DFT results

compound  system  functional  remark  Hf 4f7/2 binding energy (referenced to the vacuum level of the adsorbate-free surface, calibrated to one measured line) [eV]
hydroxylated m-HfO2(-111) with terminal and bridging OH coverages of 2.3 and 2.3 nm⁻²  surface Hf atom (bonded to 6 O, and to Br of the adsorbate; 1.9 Å below the adsorbate-free surface's top heavy atom) beside the adsorbed product of the step O-HfBr3* + H2O → O-HfBr2(OH)* + HBr (earlier: HfBr4 binds at O-H and loses Br as HBr), coverage = 0.76/nm2  HSE06 ΔSCF on r2SCAN+rVV10 geometries  its lab check passed, but had no case like this; its calibration, in a metal, may not carry over; the product may have lower forms; less sure for a transition metal in a compound  21.47